Calculated properties

With an optimally tuned hybrid with spin-orbit coupling, we obtain for beryllium zinc phosphide (BeZn2P2) (P1, No. 1) a calculated electronic band gap of 1.40 eV.
With r2SCAN+rVV10, we obtain for face-centered cubic Pt(110)/rhombohedral TlErS2(0001) a minimum interfacial distance of 2.73 Å and an interface dipole Δ of 1.44 eV.
Calculations on the hexagonal WS2(0001)/monoclinic Nb2O5(100) interface with r2SCAN+rVV10 with HSE06 band edges yield a valence band lineup (WS2 measured from Nb2O5) of 2.97 eV and a conduction band lineup (WS2 measured from Nb2O5) of 0.369 eV.
Calculations on Lu2HfTi3Ga3N3 (Cm) with r²SCAN yield a compression modulus of 142 GPa.
Calculations on cubic MgAl2O4(111)/hexagonal WSe2(0001) with r2SCAN+rVV10 yield an interface separation energy of 0.742 J/m2, a minimum interfacial distance of 2.41 Å and an interface dipole Δ of -0.305 eV.
Calculations on the cubic SrO(100)/orthorhombic CsPbBr3(010) interface with r2SCAN+rVV10 with HSE06 band edges yield a valence band lineup (SrO measured from CsPbBr3) of -0.640 eV and a conduction band lineup (SrO measured from CsPbBr3) of 2.47 eV.
Calculations on tetragonal CdZnTe2(100) [zincblende (110)]/chalcopyrite MgGeP2(110) with r2SCAN+rVV10 yield an interface separation energy of 0.661 J/m2, a minimum interfacial distance of 2.29 Å and an interface dipole Δ of -0.237 eV.
Calculations on Fm-3m Be2C(111) on F-43m SiC(111)B with r2SCAN+rVV10 with HSE06 band edges yield a valence band lineup (Be2C measured from SiC) of 2.05 eV and a conduction band lineup (Be2C measured from SiC) of 1.74 eV.
With r2SCAN+rVV10, we obtain for Fm-3m KF(100) on Pnma Sr2Sn(100) an interface separation energy of 0.506 J/m2, a minimum interfacial distance of 2.43 Å and an interface dipole Δ of -1.37 eV.
With r2SCAN+rVV10 with HSE06 band edges, we obtain for the rhombohedral CdCl2(0001)/rhombohedral RbPrSe2(10-11) interface, lattice match 2 (remark: 4f levels left out) a valence band lineup (CdCl2 measured from RbPrSe2) of -3.81 eV and a conduction band lineup (CdCl2 measured from RbPrSe2) of -1.46 eV.
With r2SCAN+rVV10 with HSE06 band edges, we obtain for the trigonal MgBr2(0001)/cubic GaAs(111)A interface, lattice match 2 a valence band lineup (MgBr2 measured from GaAs) of -3.87 eV and a conduction band lineup (MgBr2 measured from GaAs) of 0.285 eV.
With a dielectric-dependent hybrid + SOC, we obtain for the β-(AlxGa1−x)2O3 (x = 0.125)/β-AlInxGa1−xO3 (x = 0.5) heterojunction, coherently strained to (001)-oriented β-Al0.25Ga1.75O3 a conduction band lineup (β-AlIn0.5Ga0.5O3 measured from β-Al0.25Ga1.75O3) of -0.0559 eV, a calculated band gap of β-Al0.25Ga1.75O3 of 5.30 eV and a calculated band gap of β-AlIn0.5Ga0.5O3 of 5.15 eV.
Calculations on the cubic ZnS(110)/orthorhombic SnWO4(010) interface with r2SCAN+rVV10 with HSE06 band edges yield a valence band lineup (ZnS measured from SnWO4) of 0.107 eV and a conduction band lineup (ZnS measured from SnWO4) of 1.73 eV.
With r²SCAN, we obtain for a Pt2Ge/InGaAs2(110) Schottky junction an interface energy of 0.445 J/m2.
Calculations on a-Si0.9B0.1O1.95/GaN with dielectric-dependent PBE0 (remark: a learned potential made the glass) yield a calculated electronic band gap of the insulating layer of 10.0 eV.
Calculations on AgIn on amorphous Al2O3 with r2SCAN with HSE06 band edges (remark: a learned potential made the glass; doubtful) yield an EF − Ev at the interface of 4.45 eV.
With r2SCAN+rVV10, we obtain for B1 LiF(100)/cubic MgAl2O4(110), lattice match 2 an interface separation energy of 0.654 J/m2, a minimum interfacial distance of 1.86 Å and an interface dipole Δ of -1.16 eV.
Calculations on a film of Pt3Al on a-HfO2 with r²SCAN (remark: a learned potential made the glass; this method failed a lab check: effective work function on HfO₂) yield an EWF of 4.76 eV.
Calculations on hexagonal Sc5Si3(10-10)/cubic perovskite KTaO3(110) with r2SCAN+rVV10 (remark: this method failed a lab check: work of separation) yield an interface separation energy of 2.29 J/m2.
Calculations on tetragonal SnO2(100)/tetragonal AuI(001) with r2SCAN+rVV10 yield an interface separation energy of 0.208 J/m2, a minimum interfacial distance of 3.01 Å and an interface dipole Δ of 0.661 eV.
With r2SCAN+rVV10, we obtain for cubic NaF(100)/tetragonal KAlF4(001) an interface separation energy of 0.194 J/m2, a minimum interfacial distance of 2.83 Å and an interface dipole Δ of 0.624 eV.
Calculations on 1L PtSe2 on a Cu(111) electrode with r2SCAN+rVV10 with HSE06 band edges (remark: this method failed a lab check: a barrier's change between two contacts, against spectra) yield an Ec − EF at the interface of 0.908 eV and an EF − Ev at the interface of 0.833 eV.
With r2SCAN+rVV10, we obtain for hexagonal Hf5Si3(10-10)/rhombohedral ZnSnF6(01-12) (remark: this method failed a lab check: work of separation) an interface separation energy of 3.78 J/m2.
With r2SCAN+rVV10 with HSE06 band edges, we obtain for a face-centered cubic Al(111) contact on orthorhombic BaPdS2(110), lattice match 2 (remark: this method failed a lab check: a barrier's change between two metals on one substrate) an Ec − EF at the interface of 0.103 eV and an EF − Ev at the interface of 1.10 eV.